Simulation summary

With PBE+D3(BJ), we obtain for a neutral Hf vacancy in HfSSe (space group P3m1) (27-atom cell) a mean outward shift of the defect site's first shell of neighbours of 0.191 Å and a largest shift of a host atom of 1.019 Å.

Calculations on a neutral Ta monovacancy in TaC (space group I4/mmm, tetragonal) ((001)-oriented, in-plane biaxial strain of -1.6%, supercell size 32 atoms) with DFT-PBE yield a mean outward shift of the defect site's first shell of neighbours of 0.005 Å and a largest shift of a host atom of 0.067 Å.

With DFT-PBEsol, we obtain for a neutral Co monovacancy in NiCoSi4 (space group P4/mmm, tetragonal) (24-atom simulation cell) a mean outward shift of the defect site's first shell of neighbours of -0.020 Å and a largest shift of a host atom of 0.220 Å.

With DFT-PBEsol, we obtain for a neutral Sb antisite on the Te site (site 1 of 5) in Bi2Sb2STe5 (space group P1, triclinic) (30-atom simulation cell) a mean outward shift of the defect site's first shell of neighbours of -0.093 Å and a largest shift of a host atom of 0.146 Å.

Calculations on a neutral N vacancy (site 1 of 2) in beta-Si3N4 (space group P63/m) (28-atom cell) with DFT-PBE yield a mean outward shift of the defect site's first shell of neighbours of -0.079 Å and a largest shift of a host atom of 0.081 Å.

Calculations on a neutral Ga antisite on the Sb site in Ga3InSb4 (space group P-43m, cubic) (32-atom simulation cell) with DFT-PBE yield a mean outward shift of the defect site's first shell of neighbours of -0.176 Å and a largest shift of a host atom of 0.212 Å.

Calculations on a neutral Sn monovacancy in SnBaF4 (space group P4/nmm, tetragonal) (24-atom simulation cell) with r²SCAN+D3(BJ) yield a mean outward shift of the defect site's first shell of neighbours of 0.132 Å and a largest shift of a host atom of 2.194 Å.

With PBE+D3(BJ), we obtain for a neutral Se vacancy (site 4 of 4) in WMo3S4Se4 (space group Cm) (24-atom cell) a mean outward shift of the defect site's first shell of neighbours of -0.045 Å and a largest shift of a host atom of 0.063 Å.

With DFT-PBEsol, we obtain for a neutral O vacancy in La2O2Se (space group P-3m1) (30-atom cell) a mean outward shift of the defect site's first shell of neighbours of 0.107 Å and a largest shift of a host atom of 0.113 Å.

With DFT-PBEsol, we obtain for a neutral Ba monovacancy (site 2 of 2) in Ti3SrBa2O9 (space group P4mm, tetragonal) (30-atom simulation cell) a mean outward shift of the defect site's first shell of neighbours of 0.023 Å and a largest shift of a host atom of 0.128 Å.

With DFT (LDA), we obtain for a neutral In monovacancy (next to 4 P) in In2GaP2As (space group P3m1, trigonal) (24-atom simulation cell) a mean outward shift of the defect site's first shell of neighbours of -0.282 Å and a largest shift of a host atom of 0.325 Å.

With DFT-PBE, we obtain for a neutral Ni monovacancy in NiCoSi (space group F-43m, cubic) (24-atom simulation cell) a mean outward shift of the defect site's first shell of neighbours of -0.353 Å and a largest shift of a host atom of 0.725 Å.

Calculations on a neutral P vacancy in MoNiP2 (space group P-3m1) (under +0.8% of biaxial strain in the (0001) plane (on the ordered crystal's own axes), 36-atom cell) with DFT-PBEsol yield a mean outward shift of the defect site's first shell of neighbours of 0.102 Å and a largest shift of a host atom of 0.186 Å.

Calculations on a neutral As vacancy in Ga3AsN2 (space group Cmc21) (36-atom cell) with DFT (r2SCAN) yield a mean outward shift of the defect site's first shell of neighbours of -0.176 Å and a largest shift of a host atom of 0.482 Å.

With DFT-PBE, we obtain for a neutral Ge-on-Si antisite (site 2 of 5) in GeSi5N8 (space group Pm) (28-atom cell) a mean outward shift of the defect site's first shell of neighbours of 0.080 Å and a largest shift of a host atom of 0.090 Å.

With DFT-PBE, we obtain for a neutral Cu antisite on the S site (site 1 of 3) in enargite-type Cu3PS4 (32-atom simulation cell) a mean outward shift of the defect site's first shell of neighbours of 0.181 Å and a largest shift of a host atom of 0.319 Å.